DFT results

| Compound | Case | Method | Remark | Net spin on the atom (in its Voronoi cell) [electrons] | Net s spin on the atom (in its PAW sphere) [electrons] | Net p spin on the atom (in its PAW sphere) [electrons] | Net d spin on the atom (in its PAW sphere) [electrons] |
|---|---|---|---|---|---|---|---|
| diamond cubic Si | vacancy-vacancy pair (Vac_Si–Vac_Si), charge -1, spin 1/2, about Cs symmetry, nucleus: Si with 4 Si at 2.36 to 2.37 Å, 3.9 Å from the atom with the most spin, mean of 2 alike | HSE06 | the ground state is unsure; may not be the lowest state of this charge; may be spin-contaminated; not the lowest state that a search found | 0.030 | 0.003 | 0.011 | 0.001 |